compound  case  functional  result
polar orthorhombic (Pca21) HfO2 with La on 6.25% of the cation sites and compensating vacancies on 1.56% of the O sites  clamped to the polar phase's (001) plane at +2% biaxial strain, in its own lowest orientation, one quasi-random Hf30La2O63 cell  r2SCAN+rVV10  mean Bader charge on La atoms 2.14 e; mean Bader charge on Hf atoms 2.73 e; mean Bader charge on O atoms -1.37 e
orthorhombic antipolar Hf0.5Zr0.5O2 (space group No. 61, Pbca) containing lanthanum on 6.25% and phosphorus on 6.25% of its cation sites  zero stress, one Hf14Zr14La2P2O64 special quasirandom structure (SQS)  r2SCAN+rVV10  mean Bader charge on La atoms 2.17 e; mean Bader charge on Hf atoms 2.73 e; mean Bader charge on Zr atoms 2.68 e; mean Bader charge on P atoms 3.86 e; mean Bader charge on O atoms -1.37 e
antipolar o-ZrO2 (Pbca) with 6.25% La cation substitution compensated by 1.56% vacancies on the O sublattice  epitaxially strained to the (001) plane of the polar phase at +2% biaxial strain, in its own lowest-energy orientation, single Zr30La2O63 SQS  r2SCAN+rVV10  mean Bader charge on La atoms 2.14 e; mean Bader charge on Zr atoms 2.68 e; mean Bader charge on O atoms -1.35 e
polar Pca2₁ phase of Hf0.25Zr0.75O2 with 6.25 cat.% La and compensating vacancies on 1.56% of O sites  zero stress, one Zr23Hf7La2O63 special quasirandom structure (SQS)  r2SCAN+rVV10  mean Bader charge on La atoms 2.14 e; mean Bader charge on Zr atoms 2.68 e; mean Bader charge on Hf atoms 2.72 e; mean Bader charge on O atoms -1.35 e